beta-Ga2O3 (space group C2/m), Mg–Ge complex (Mg_Ga–Ge_Ga), minimum-energy configuration at every charge state
functional: DD-r²SCAN
remark: not checked against measurements
relaxation volume (charge +1, Fermi level at the valence band top): 3.4 Å³
relaxation volume (charge +1, Fermi level at the conduction band bottom): 10.6 Å³

MgO (space group Fm-3m), Pd-on-Mg substitution (Pd_Mg), defects of charge +2 at 1 × 10²⁰ cm⁻³, no scattering by free electrons or holes
functional: r²SCAN + T-matrix and Boltzmann transport
remark: this method missed its lab check on dopants that give free carriers; the defect's scattering is probably a little low
lattice thermal conductivity at 300 K (free paths limited by boundaries to 20 nm): 16.3 W/(m K)
lattice thermal conductivity at 300 K (free paths limited by boundaries to 100 nm): 24.7 W/(m K)
lattice thermal conductivity at 300 K (free paths limited by boundaries to 1000 nm): 32.4 W/(m K)

initially bare Al(100), then modified (added Cl: 3.1 per nm²), recoil ejection of AlCl from the surface, kick along the outward normal to the group fragment of 1 Al and 1 Cl as a whole with ligands that it shared with its neighbours, which has 6 Al-Al and 1 Cl-Al bonds to the surface and whose Al lies 3.98 Å below the highest atom, 1.27 nm² cell at 0 K
functional: r²SCAN+rVV10 on r²SCAN geometries
remark: the same calculation in r2SCAN missed its lab check on differences between elements' cohesive energies
frozen-atom removal energy (to take neutral fragment of 1 Al and 1 Cl far away with every atom frozen): 3.58 eV

wet-etch step in which aqueous F⁻ together with NH4⁺ breaks the Si-Ge bond of SiH(OH)2-GeH3 (cluster model for SiGe), 3 more waters included explicitly, 1 mol dm⁻³ etchant with its components already associated, proceeds associatively
functional: ωB97M-V/C-PCM//B3LYP-D4
remark: this method missed its lab check; the change with temperature is unreliable; ωB97M-V's barriers for Ge and SiGe are far above those from measured etch rates
log10 of the Eyring rate per bond in s⁻¹ (80 °C, 1 mol/L of preassociated etchant): 6.6

reaction Ni(dmap)2* → Ni(dmap)* + dmap* on Ni/Si-terminated NiSi(111) precovered with 3.9 CH3 per nm², 1.54 nm² cell, dmap: 1-dimethylamino-2-propoxide
functional: harmonic transition-state theory on r²SCAN+rVV10//rev-vdW-DF2
remark: the same calculation in rev-vdW-DF2 missed its lab check on clean surfaces' barriers; a bond is so stretched that an adsorbate may be little more than its pieces; the barrier may be far too high, as the path may not begin at the reactant's lowest pose; the saddle has no imaginary mode on a rigid slab; the layer rearranges into a higher form than its reference, and a lower one may exist; DFT didn't follow the whole path; may be too fast, as any rise to the separated fragments isn't counted
log10 of the forward rate constant in s⁻¹ (200 °C): -14.1
log10 of the forward rate constant in s⁻¹ (300 °C): -9.5
log10 of the forward rate constant in s⁻¹ (400 °C): -6.3

Ni2Si (space group Pnma), Cd diffusion via vacancies, Ni-substitutional, in a pair with V_Ni, axes chosen so that c > a > b, rich limits at Δμi = 0 or zero vacancy formation energy, whichever is reached first, without other compounds
functional: RPBE on r²SCAN geometries
remark: the same calculation in r2SCAN missed its lab check; diffusion in real samples may be far faster
activation energy of diffusion with equilibrium vacancies (Ni-rich): 2.06 eV
activation energy of diffusion with equilibrium vacancies (Si-rich): 1.29 eV

monoclinic HfO2 (space group P21/c), F on O's site next to Lu on Hf's site, charge -1, spin 1/2, on the O site with 3 Hf at a mean 2.08 Å, about C1 symmetry
functional: PBEsol on HSE06 geometries
net spin on all the F atoms: 0.01 electrons
net spin on all the Hf atoms: 0.63 electrons
net spin on all the Lu atoms: 0.00 electrons
net spin on all the O atoms: 0.36 electrons

monoclinic ZrO2 (space group P21/c), Si on Zr's site next to Ti on Zr's site, charge +1, spin 1/2, about C1 symmetry, nucleus: Zr with 7 O at 2.04 to 2.28 Å, 2.18 Å from the atom with the most spin
functional: r²SCAN on HSE06 geometries
remark: a lower, rearranged state exists; the isotropic part is numerically unsure by about 3 MHz; the isotropic part lacks core polarization; in a test radical the isotropic part was over 25% off the all-electron value
isotropic ⁹¹Zr hyperfine coupling a: 5.57 MHz

SiC (space group P6_3mc), 6H phase, stretched in the [2-1-10] direction, transverse and shear stresses relaxed
functional: r2SCAN
strain energy (at 30% tensile strain): 770.0 meV/atom
strain energy (at 32.5% tensile strain): 854.4 meV/atom
strain energy (at 35% tensile strain): 936.9 meV/atom
strain energy (at 37.5% tensile strain): 1017.2 meV/atom

amorphous In-Ga-O with In:Ga = 1:2, Ga atom (bonded to 4 O at 1.82 to 1.88 Å), non-defective cell, melt-quench realization 4
functional: LAK on r²SCAN geometries
remark: such values missed their lab check; a learned potential made the glass
quadrupole coupling C_Q of ⁷¹Ga: 8.0 MHz

TiBr4* on Al-terminated Al3Ti(110) precovered by CH3* at 7.1 nm⁻², A = 1.4 nm²
functional: rev-vdW-DF2
remark: an adsorbed state may be short-lived; the layer has a lower arrangement that the search missed; the search may have missed a lower arrangement of the layer; the layer is metastable
longest Ti-Br bond length within the adsorbate: 2.34 Å

InGaZnO4 (amorphous, surface OH: 6.9 nm⁻²), gain peak (mostly the O-H stretch of hydrogen-bonded OH bonded to Ga and In) in the infrared difference spectrum (after less before, reacting groups only, field normal to the surface, 20 cm-1 line width) of the step O-SiH3* + H2O → O-SiH2(OH)* + H2 (earlier: SiH3(NiPr2) binds at O-H and loses NiPr2 as HNiPr2), simulation cell of 1.2 nm²
functional: r²SCAN+rVV10
remark: such values missed their lab check in r2SCAN+rVV10; one small patch, and a learned potential made the glass; the product may have lower forms
harmonic wavenumber: 3216 cm-1

the reaction Ni(cyclo[C(CHCH3)CHCHCHCH])(EtCp)* → Ni(EtCp)* + cyclo[C(CHCH3)CHCHCHCH]* on Al-terminated NiAl(100)
functional: rev-vdW-DF2
remark: this method missed its lab check; a bond is so stretched that an adsorbate may be little more than its pieces
activation barrier from the adsorbed reactant: 0.63 eV

amorphous Ga-Zn-O with Ga:Zn = 1:2, O atom (bonded to 1 Ga and 3 Zn; 2.94 Å from the defect) at an O vacancy holding one H (charge +1; as H on metal; the missing O was bonded to 1 Ga and 3 Zn; nearest metals Zn at 1.7 Å, Zn at 2.3 Å, Zn at 2.5 Å, Zn at 2.6 Å and Ga at 3.3 Å)
functional: r2SCAN
remark: not checked against measurements; a learned potential made the glass; includes a lasting rearrangement of the glass; without the cell's charged background, about 0.2 eV higher per unit of positive charge; with the core hole its sign may differ
initial-state O 1s binding-energy shift (relative to its element's mean in the defect-free film): 0.37 eV
initial-state O 1s binding-energy shift (relative to the same atom without the defect): 0.73 eV

Si–Si bond-breaking reaction of NH4⁺/F⁻ with SiH2F-SiH3, a cluster model for silicon, in water, 3 more waters included explicitly, 1 mol dm⁻³ etchant with its components already associated, proceeds associatively
functional: ωB97M-V/SMD//B3LYP-D4
remark: this method missed its lab check; the change with temperature is unreliable
Gibbs energy barrier at 80 °C (largest rise from the reactants or any minimum reached first): 70.0 kJ/mol
log10 of the Eyring rate per bond in s⁻¹ (80 °C, 1 mol/L of preassociated etchant): 2.5

Sb atom occupying an Ni site in amorphous Ni50Ta50, site average
functional: r2SCAN
remark: a learned potential made the glass
Bader charge of Sb: -0.58 e
Bader volume of Sb: 19.6 Å³
magnetic moment of Sb: 0 μB
distance from Sb to its nearest atom: 2.41 Å

BaTiO3-based perovskite alloy with 1 La on the Ba sublattice and 1 N on the O sublattice per 8 formula units, lowest-energy config. found, stress = 0, SG Cm, pseudocubic a ≤ b ≤ c
functional: r²SCAN+rVV10
remark: this method missed its lab check; the cell is polar, so this may be a frozen ferroelectric's response
soft-mode frequency along a: 78 cm-1
soft-mode frequency along b: 78 cm-1
soft-mode frequency along c: 80 cm-1
soft-mode share of the ionic permittivity along a: 0.16
soft-mode share of the ionic permittivity along b: 0.16
soft-mode share of the ionic permittivity along c: 0.11

clean Ir(111) surface, band of the antisymmetric Mo-F stretch of F bonded to Mo (the lower in wavenumber of 2 such; one mode per cell) at the reacting site after the step MoF6 → MoF5* + F*, simulation cell of 1.0 nm²
functional: PBEsol
remark: the product may have lower forms
mean length of the stretching bonds: 1.836 Å

the reaction HCHO* → HCO* + H* on Ru(0001) precovered with 2.9 PF3 per nm², 1.02 nm² cell
functional: RPBE//rev-vdW-DF2
remark: any barrier to entering the layer is left out
energy of the transition state relative to the gas-phase reactant: -0.31 eV

MoO(CH3O)Cl3···CH3OH precursor complex on the gas-phase protolysis pathway to MoO(CH3O)2Cl2 + HCl, spin singlet
functional: PBE0-D3(BJ)//ωB97X-D3(BJ)
remark: not checked against measurements
enthalpy at 298 K relative to the separated reactants: -57.2 kJ/mol

wurtzite ZnO (space group P63mc), Pd on Zn's site, charge 0, spin 1, about Cs symmetry, nucleus: Pd with 4 O at 2.12 to 2.14 Å, part of the defect and with the most spin
functional: HSE06
remark: transition-metal guests' couplings missed their lab check; the orbital term is left out, and may be large
isotropic ¹⁰⁵Pd hyperfine coupling a: 85.4 MHz
axial ¹⁰⁵Pd hyperfine coupling b (A∥ = a + 2b): -7.16 MHz

amorphous Si3N4 with 4.3 NH2/nm² and 4.3 NH/nm², band of the antisymmetric Hf-Cl stretch of Cl bonded to Hf (mixed with the Hf-N stretch of NH2 bonded to Hf and Si; one mode per cell) at the reacting site after the step N-H* + HfCl4 → N-HfCl3* + HCl, simulation cell of 1.2 nm²
functional: rev-vdW-DF2
remark: not checked against measurements; one small patch, and a learned potential made the glass; the product may have lower forms; less sure, as it couples to atoms that were held
infrared intensity (per cell, field normal to the surface): 14 km/mol

Pca2₁ Hf0.5Zr0.5O2 with an uncompensated oxygen-vacancy concentration of 3.12% of the O sublattice, (111) film with εxx = εyy = 0% in the film plane, one Hf16Zr16O62 SQS supercell, homogeneous reversal, former spacer layers carrying the polarization afterwards and former polar layers acting as spacers
functional: r²SCAN+rVV10
remark: this method missed its lab check; real films switch at far lower fields
intrinsic coercive field from the path's steepest slope (forward): 15.4 MV/cm
intrinsic coercive field from the path's steepest slope (backward): 11.2 MV/cm

amorphous Ga-Zn-O with Ga:Zn = 1:5, O atom (bonded to 4 Zn; 2.45 Å from the defect) at interstitial H (charge -1; as a hydroxyl; nearest metals Zn at 2.3 Å, Zn at 2.3 Å, Ga at 2.4 Å, Zn at 2.4 Å and Zn at 2.6 Å)
functional: LAK on r²SCAN geometries
remark: such values missed their lab check; a learned potential made the glass; it may ionize in a larger cell; metals trap two of the electrons, and in HSE06 such forms are almost never as stable as charge +1
quadrupole coupling C_Q of ¹⁷O: -1.77 MHz

the gas-phase dissociation BMe3(OMe2) → BMe3 + Me2O
functional: B2GP-PLYP-D3(BJ)//ωB97X-D3(BJ)
remark: not checked against measurements
bond dissociation energy at 0 K: 0.15 eV

In2O3 in the amorphous phase, O atom (of a hydroxyl; neighbours In at 2.15 Å (which has 6 O), In at 2.25 Å (6 O), In at 2.27 Å (6 O); H at 0.992 Å; 0.99 Å from the defect) at interstitial H (charge +1; as a hydroxyl; nearest metals In at 2.6 Å, In at 2.6 Å, In at 2.6 Å, In at 2.7 Å and In at 2.8 Å)
functional: HSE06 on r²SCAN geometries
remark: such values missed their lab check; a learned potential made the glass
quadrupole coupling C_Q of ¹⁷O: -4.74 MHz
field-gradient asymmetry η: 0.88

amorphous In-Zn-O with In:Zn = 1:3, metal with a share of the trapped electrons at interstitial H (charge -1; with two electrons trapped on metals)
functional: HSE06 ΔSCF on r²SCAN geometries
remark: not checked against measurements; a learned potential made the glass; without the cell's charged background, about 0.2 eV higher per unit of positive charge; most sites may ionize in a larger cell; some sites include a lasting rearrangement of the glass; most sites are probably less stable than at charge +1
core-level Zn 2p binding-energy shift (relative to its element's mean in the defect-free film, mean over 20 sites where that is Zn): -0.20 eV
core-level Zn 2p binding-energy shift (relative to its element's mean in the defect-free film, lowest of 20 sites where that is Zn): -0.80 eV
core-level Zn 2p binding-energy shift (relative to its element's mean in the defect-free film, highest of 20 sites where that is Zn): 0.37 eV

otherwise clean GaN(10-10), reaction NH3(g) + CH3* → NH2* + CH4(g) (exchange with a surface group; the molecule's H atom bonds to the surface group's C atom, and the rest of the molecule stays on the surface) at a surface Ga atom, a neighbouring N bears H, 1.32 nm² cell
functional: r²SCAN+rVV10
zero-point correction to the adsorption energy before reaction: 0.13 eV
zero-point correction to the reaction energy (from the separated reactants to the separated products): 0.00 eV

GaF3(01-12) slab with one more GaF3 unit, ligand transfer F* + SiCl2(CH3)2 → Cl* + SiFCl(CH3)2, which hands Cl to the added Ga atom (originally bonded to 6 F), cell area 2.01 nm²
functional: RPBE//r²SCAN+rVV10
remark: not checked against measurements; the product has a lower form
reaction energy (from the most strongly bound state found to the separated products): 0.17 eV

HfF4 (-111) surface, ligand transfer F* + HCl → Cl* + HF, which hands Cl to a top Hf atom (originally bonded to 6 F), cell area 1.78 nm²
functional: transition-state theory on ωB97M-V//r²SCAN+rVV10
remark: r2SCAN+rVV10 missed its lab check on barriers; the barrier may be largely the molecule's release from another site; the products lie above the transition state
log10 of the rate of crossing the barrier in s⁻¹ (from the gas at 1 Torr, per free site, 150 °C): 1.6
log10 of the rate of crossing the barrier in s⁻¹ (from the gas at 1 Torr, per free site, 250 °C): 1.8
log10 of the rate of crossing the barrier in s⁻¹ (from the gas at 1 Torr, per free site, 350 °C): 1.9
log10 of the rate constant of crossing the barrier in s⁻¹ (from the adsorbed state, 150 °C): 7.2
log10 of the rate constant of crossing the barrier in s⁻¹ (from the adsorbed state, 250 °C): 8.3
log10 of the rate constant of crossing the barrier in s⁻¹ (from the adsorbed state, 350 °C): 9.0

Mo2C (space group Pbcn), Os on C's site
functional: PBEsol on r²SCAN geometries
remark: not checked against measurements
solution energy (against bulk Os and diamond): 5.96 eV

HfZrO4 (space group Pc), W–La complex (W_Hf–La_Zr), polar orthorhombic phase, Hf and Zr in alternate (001) planes, charge -1, spin 1, about C1 symmetry, nucleus: O with 1 W at 2.10 Å, 2 Zr at 2.15 to 2.32 Å and 1 Hf at 2.21 Å, 2.1 Å from the atom with the most spin
functional: HSE06
principal ¹⁷O hyperfine value (smallest in size): 0.58 MHz
principal ¹⁷O hyperfine value (middle in size): -1.93 MHz
principal ¹⁷O hyperfine value (largest in size): 4.94 MHz
core-polarization part of the isotropic ¹⁷O hyperfine coupling: 1.20 MHz